Computed values

Crystal, Space group, Case, Functional, Remark, Result
pentatitanium trisilicide (Ti5Si3), P6_3/mcm, "point defect Zn_Ti, most stable of the symmetry-inequivalent sites, chemical-potential limits from the pure elements or the onset of spontaneous vacancies, other compounds neglected", optB86b-vdW on r²SCAN geometries, not checked against measurements, "solution energy (Ti-rich, Zn from bulk Zn) 1.77 eV; solution energy (Si-rich, Zn from bulk Zn) 0.53 eV"
dinickel silicide (Ni2Si), Pnma, "point defect C_i, energetically preferred site, surrounded by 2 Si and 4 Ni, C chemical potential from diamond", r²SCAN+rVV10 on rescaled r²SCAN geometries, not checked against measurements, solution energy (without zero-point energy) 2.84 eV
phosphosilicate glass with one P to eight Si (modelled as Si32P4O74), -, "one triplet O2 molecule, at one cell's lowest site, centred 3.21 Å from the nearest atom of the undisturbed glass, closest contact O to O 3.22 Å", r²SCAN+rVV10, not checked against measurements; the glass is a bond-switching model; the search can miss sites where the gas takes an electron or reacts, "solution energy (from the free gas, negative if bound) -0.35 eV; zero-point correction to the solution energy 0.02 eV"
interstitially incorporated Mo in amorphous HfSiO4, -, "in charge state +2, EF = (E_VBM + E_CBM)/2, averaged over the most favourable site per cell", r²SCAN+rVV10 on r²SCAN geometries, not checked against measurements; a learned potential made the glass, solution energy (against bulk Mo) 1.70 eV; solution energy (against a free Mo atom) -4.29 eV
cobalt disilicide (CoSi2), Fm-3m, "point defect Sn_Si, Δμi ≤ 0 and vacancy E_f ≥ 0 as the only bounds on the rich limits, no limits from other compounds", RPBE on r²SCAN geometries, not checked against measurements, "solution energy (Co-rich, Sn from bulk Sn) 1.04 eV; solution energy (Si-rich, Sn from bulk Sn) 1.66 eV"
hydrogenated amorphous silicon carbonitride (SiCN:H) with 39% H (modelled as Si36N22C28H54), -, "one H2 molecule, at one cell's lowest site, centred 2.32 Å from the nearest atom of the undisturbed glass, closest contact H to H 2.29 Å", rev-vdW-DF2 on r²SCAN+rVV10 geometries, not checked against measurements; the glass is a bond-switching model, "solution energy (from the free gas, negative if bound) -0.11 eV"
scandium trialuminide (Al3Sc), Pm-3m, "boron trapped by the aluminum vacancy, B coordinated by 4 Al and 4 Sc, vacancy formation energy included, B referenced to α-rhombohedral boron and removed Al to elemental Al", PBEsol on rescaled r²SCAN geometries, not checked against measurements, solution energy (without zero-point energy) 2.29 eV
zirconium diboride (ZrB2), P6/mmm, "point defect Ru_Zr, Δμi ≤ 0 and vacancy E_f ≥ 0 as the only bounds on the rich limits, no limits from other compounds", optB86b-vdW on r²SCAN geometries, not checked against measurements; may not be converged with the cell's size, "solution energy (Zr-rich, Ru from bulk Ru) 4.47 eV; solution energy (B-rich, Ru from bulk Ru) 1.31 eV"
trinickel aluminide (Ni3Al), Pm-3m, "carbon trapped by the nickel vacancy, C 5-fold coordinated to Ni, vacancy creation included, C from CH4 precursor giving off H2, Ni removed to its elemental phase", RPBE on rescaled r²SCAN geometries, "not checked against measurements; run without spin, though r2SCAN would give the crystal moments", solution energy (without zero-point energy) 2.50 eV; solution energy (with zero-point energy from r2SCAN) 1.97 eV
glassy Si2N2O, -, "one Ne atom, energetically preferred site in one glass model, centered 2.56 Å from the nearest atom of the unperturbed network, closest approach Ne–O at 2.62 Å", rev-vdW-DF2 on r²SCAN+rVV10 geometries, not checked against measurements; a learned potential made the glass, "solution energy (from the free gas, negative if bound) 0.07 eV"
an extra Ru atom in hydrogenated amorphous silicon carbonitride (SiCN:H) with 39% H, -, "charge -1, Fermi level at mid-gap, mean over cells' lowest sites", HSE06 on r²SCAN geometries, not checked against measurements; the glass is a bond-switching model, solution energy (against a free Ru atom) -2.58 eV
non-crystalline SiO2 of normal mass density from a bond-switching simulation, -, "one H2O molecule, energetically preferred site in one glass model, centered 2.32 Å from the nearest atom of the unperturbed network, closest approach H–O at 1.85 Å", rev-vdW-DF2 on r²SCAN+rVV10 geometries, not checked against measurements; the glass is a bond-switching model, "solution energy (from the free gas, negative if bound) -0.50 eV"
rhodium metal (Rh), Fm-3m, "point defect B_i, most favorable site, B 6-fold coordinated to Rh, μ_B referenced to B2H6 consumed and H2 formed", RPBE on rescaled r²SCAN geometries, the same calculation in r2SCAN missed its lab check on heats of solution, solution energy (without zero-point energy) -0.21 eV; solution energy (with zero-point energy from r2SCAN) -0.52 eV
interstitially incorporated Rh in amorphous Ti47N33O20, -, "initial guess: largest voids, structure relaxed, mean across sites", PBEsol on r²SCAN geometries, not checked against measurements; a learned potential made the glass; the glass settled further at some sites, solution energy (against bulk Rh) 0.91 eV
diniobium nitride (Nb2N), P-31m, "point defect H_i, lowest-energy site, H coordinated by 6 Nb and 2 N, relative to gas-phase H2", r2SCAN, not checked against measurements, solution energy (without zero-point energy) -0.06 eV; solution energy (with zero-point energy) -0.05 eV
glassy Al2SiO5, -, "one H2O molecule, energetically preferred site in one glass model, centered 1.87 Å from the nearest atom of the unperturbed network, closest approach H–O at 1.39 Å", r²SCAN on r²SCAN+rVV10 geometries, "not checked against measurements; a learned potential made the glass; for the intact gas, which may also react with the glass", "solution energy (from the free gas, negative if bound) -1.27 eV"